First-principles data

When monoclinic ZrSn2S4Se2 (C2/m) is calculated with r2SCAN+rVV10, the directional harmonic mean hole mass ⟨1/m_h*⟩⁻¹ is 0.489 m_e. We ran HSE06 hybrid DFT on a neutral selenium-on-rhodium antisite defect (SeRh) in rhombohedral NaRhSe2 (R-3m) (pure-element reservoirs, 28-atom supercell) (remark: doubtful: it includes the strain energy of another functional's geometry) and found that its ΔE_f is 3.52 eV. When a (100)-oriented surface of tetragonal KHI2 (I4/mcm) (11.8-Å-thick slab) is calculated with DFT-LDA, the EA is 2.58 eV. Experiment gives bulk LaZnPO (P4/nmm) a band gap of 1.5 eV (approximate). When a (100)-oriented surface of tetragonal LaZnPO (P4/nmm) (8.0-Å-thick slab) is calculated with HSE06 hybrid DFT, the computed bandgap energy is 2.05 eV. We ran DFT (PBEsol) on tetragonal Nb8Pt (I4/mmm) (remark: without LO-TO splitting) and found that its highest-frequency Γ mode without LO–TO splitting is 239 cm^-1. When a platinum atom occupying a nickel lattice site (PtNi) (next to 1 Co and 11 Ni) in tetragonal CoNi8 (I4/mmm) (1 of 24 replaced) is calculated with r2SCAN meta-GGA, the lattice constant a is 7.423 Å, the c lattice constant is 3.516 Å, the mean dopant-site bond length (CN = 12) is 2.521 Å and the volume change per atom is 2.094 %. We ran HSE06 hybrid DFT on Ge substituting for As (site 7 of 7) in In5Ga2As7 (P1) (1 in 14) and found that its energy of substitution is 1.59 eV. When a gallium atom occupying a zinc lattice site (GaZn) in triclinic La13Zn2 (P-1) (1 of 4 replaced) is calculated with BLYP (remark: doubtful: it includes the strain energy of another functional's geometry), the energy of substitution is -0.23 eV. We ran DFT (PBEsol) on the (10-10) surface of PdNiGe (P-62m) (16.1 Å film) and found that its vacuum work function is 4.72 eV. We ran HSE06 hybrid DFT on the (110) surface of Pb4Se3Te (P4/mmm) (6.2 Å film) and found that its computed bandgap energy is 1.67 eV. We ran r2SCAN+rVV10 on a (110)-oriented surface of cubic ThNiPb (F-43m) (9.3-Å-thick slab) and found that its EA is 3.40 eV. When an arsenic atom occupying a nitrogen lattice site (AsN) (next to 4 In and 2 Sc) in orthorhombic YSc2In3N6 (Pmmm) (1 of 24 replaced) is calculated with HSE06 hybrid DFT, the energy of substitution is 2.72 eV.